Simulation summary

Al8P5Sb3 in Pm, +1.5% biaxial strain in the (010) plane by HSE06 (remark: without LO-TO splitting) -> highest optical phonon frequency at Γ 442 cm⁻¹
Hf2SnS2Se4 in P3m1 by PET-OMAD-S+D3(BJ) (machine-learned potential) -> lowest optical phonon frequency at Γ (imaginary shown as negative) 24.81 cm⁻¹
trigonal CoAuCu in P3m1, (11-20) plane strained biaxially by +3% by PBEsol -> lowest optical phonon frequency at Γ (imaginary shown as negative) 64.25 cm⁻¹
tetragonal Sc2InN3 in I4/mmm, +2.25% (001) biaxial strain, out-of-plane dimension fixed by B3LYP -> computed E_gap 2.11 eV
monoclinic PdTe2Se3 in Pm by PBEsol (remark: doubtful: the cell and its end members may not have kept one structure) -> mixing enthalpy with respect to P2/m PdTe5 and P2/m PdSe5 -27.36 meV atom⁻¹
monoclinic CaGa2S2Te2 in C2 by r2SCAN (remark: doubtful: a label or description may not fit the structure that was computed) -> Ca-site bond length averaged over the 4 nearest neighbours 3.004 Å
monoclinic Mg2Hg4Se5S in Cm, (100) plane strained biaxially by +1.5% by r2SCAN -> volume 28.1 A^3/atom
monoclinic MgCd3Rh4Ge2 in Cm by PBEsol -> bulk modulus K 124 GPa
orthorhombic copper germanium telluride in Imm2 by PBEsol -> volume 26.2 A^3/atom
tetragonal MgRh2NiC in P4/mmm, -2.4% (110) biaxial strain, out-of-plane dimension fixed by MACE-MPA-0 (machine-learned potential) -> lowest optical phonon frequency at Γ (imaginary shown as negative) 80.34 cm⁻¹
tetragonal Nb4CoIr3 in I4/mmm by HSE06 -> volume 15.2 A^3/atom
tetragonal Sr3PtO4 in I4/mmm by SOGGA11 -> lowest optical phonon frequency at Γ (imaginary shown as negative) -65.53 cm⁻¹, relative permittivity εr (electronic contribution, averaged over directions) 4.917, mean long-wavelength refractive index 2.217, Δn (ne − no) -0.164
tetragonal BaGa3In in I4mm by OFR2 -> mean density of states in a window of roughly ±0.2 eV centred on EF 0.327 states/eV per atom
LaAuSe2 in C2/m, -1% biaxial strain in the (001) plane by SevenNet-0 (machine-learned potential) -> energy difference ΔE with respect to the unstrained lattice 0.769 meV atom⁻¹, avg. in-plane stress (+ = tension) -0.387 GPa
cubic HfCuZn2 in F-43m by PET-OMat-S (machine-learned potential) (remark: without LO-TO splitting) -> highest optical phonon frequency at Γ 188 cm⁻¹
triclinic K4NiSb2S8 in P-1 by r2SCAN (remark: without LO-TO splitting) -> highest optical phonon frequency at Γ 407 cm⁻¹